Simulation summary

hydroxylated (101) face of α-cristobalite (SiO₂) bearing 4.9 Q³ silanols per nm², etch step (*CH2)2(*O)SiF + HF(g) → (*CH2)2SiF2 + *OH (HF breaking the Si-O back bond; CH2 in place of two of the site's O neighbours), supercell cross-section 1.63 nm² | HSE06-D3(BJ)//r2SCAN+rVV10 | calculated band gap of the thin slab before the reaction step, including surface states 7.11 eV | slab HOMO energy vs. vacuum before the reaction step -8.38 eV | lowest unoccupied level of the slab relative to the vacuum level before reaction -1.28 eV | calculated gap between the highest occupied and lowest unoccupied levels of the thin slab at the TS, including surface states 7.25 eV | calculated HOMO–LUMO gap of the thin slab with the reaction products adsorbed, including surface states 7.42 eV
(0001)-oriented β-Si₃N₄ covered by NH₂ and NH species at respective areal densities of 6.0 and 6.0 per nm², etch step (*N)2GeF2 + H2O(g) → (*N)GeF2(OH) + *NH (H2O breaking the Ge-N back bond; once the site has reacted with 1 HF; Ge in place of the reacting Si atom; the site also has a dative bond to *NH2), supercell cross-section 1.50 nm² | HSE06-D3(BJ)//r2SCAN+rVV10 | calculated band gap of the thin slab before the reaction step, including surface states 4.49 eV | slab HOMO energy vs. vacuum before the reaction step -5.33 eV | lowest unoccupied level of the slab relative to the vacuum level before reaction -0.84 eV | calculated gap between the highest occupied and lowest unoccupied levels of the thin slab at the TS, including surface states 4.55 eV | calculated HOMO–LUMO gap of the thin slab with the reaction products adsorbed, including surface states 4.73 eV
H-terminated Si(110) (one H per surface Si atom), etch step (*Si)(*SiH)SiH2 + H(g) → (*Si)SiH3 + *SiH• (H• breaking the Si-Si chain bond; once the site has reacted with 1 H2), supercell cross-section 1.25 nm² | r2SCAN+rVV10 (remark: its k-points omit Γ, so the gap may be too wide) | calculated band gap of the thin slab before the reaction step, including surface states 2.07 eV
Cl/Si₀.₅Ge₀.₅(100)-(2×1) at a coverage of one Cl on each dimer atom, etch step (*Ge)SiCl3 → *GeCl + SiCl2(g) (SiCl2 leaving; once the site has reacted with 2 HCl), at the Si initially coordinated to three Cl (2.03, 2.03, 2.04 Å) and one Ge (2.43 Å), cleavage of its 2.03 and 2.43 Å bonds, 1.22 nm² surface cell | HSE06-D3(BJ)//r2SCAN+rVV10 (remark: includes the strain of a crowded layer; its k-points omit Γ, so the gap may be too wide; may include the relief of strain in an etched pit; one random arrangement of the alloy) | calculated HOMO–LUMO gap of the thin slab after the step (including surface states, any gaseous product removed) 2.06 eV | vacuum-aligned highest occupied level of the product slab, free of gaseous products -6.69 eV | E_LUMO − E_vac of the slab (after the step, any gaseous product desorbed) -4.63 eV
clean Si(001)-2×1, with its top layer of Ge, reaction Bi (adatom) + Ge (top layer) → Bi (top layer) + Ge (adatom) (incorporation of an adatom), slab area 2.36 nm² per cell | HSE06-D3(BJ)//r2SCAN+rVV10 (remark: its k-points omit Γ, so the gap may be too wide) | calculated gap of the thin slab with its surface states (with Bi as an adatom) 0.95 eV | highest occupied level of the slab (with Bi as an adatom, relative to vacuum) -5.06 eV | lowest unoccupied level of the slab (with Bi as an adatom, relative to vacuum) -4.12 eV | calculated gap of the thin slab with its surface states (with Bi in the top layer, and the Ge atom that it displaced as an adatom nearby) 0.83 eV | highest occupied level of the slab (with Bi in the top layer, and the Ge atom that it displaced as an adatom nearby, relative to vacuum) -5.27 eV | lowest unoccupied level of the slab (with Bi in the top layer, and the Ge atom that it displaced as an adatom nearby, relative to vacuum) -4.44 eV
amorphous InGaZnO4 with 6.9 OH per nm², reaction O-H* + BCl3 → O-BCl2* + HCl (first ligand exchange), 1.16 nm² cell | HSE06-D3(BJ)//r2SCAN+rVV10 (remark: one patch of a glass that a learned potential made; other bonds change too) | calculated HOMO–LUMO gap of the thin slab after reaction (including surface states, any gaseous by-product removed) 3.01 eV | vacuum-aligned highest occupied eigenvalue of the slab in the final state without any gas-phase product -6.80 eV | E_LUMO of the reacted slab vs. vacuum (any gas-phase product removed) -3.79 eV
clean AlN(11-20), neutral Si atom on Al's site, 1.07 nm² cell | r2SCAN+rVV10 (remark: includes a rearrangement of the surface; its k-points omit Γ, so the gap may be too wide; the reference has a trapped carrier, so it depends on that one's depth) | calculated gap of the thin slab with its surface states (with Si in the fourth atomic layer) 0.77 eV